DFT results

the aqueous half-reaction [Cu(H2P2O7)(H2O)5] + e⁻ ⇌ [Cu(H2P2O7)(H2O)2]⁻ + 3 H2O (ligand, in any protonation state: pyrophosphate) was studied in LC-ωPBE-D3(BJ)/SMD//B3LYP-D4 with no outer waters and a literature proton hydration energy (remark: the same calculation in ωB97M-V/SMD missed its lab check; the method's mean absolute error on like measurements is 0.44 V), where its standard reduction potential vs. SHE equals 0.57 V.

the reaction Al(N(CH3)2)3I* → Al(N(CH3)2)2I* + N(CH3)2* on Al/Cu-terminated η2-CuAl(001) (axes b < c < a) was studied in RPBE//rev-vdW-DF2 (remark: this method puts whole depositions too far uphill), where its reaction energy relative to isolated adsorbed species, without coadsorbate interactions equals -0.57 eV.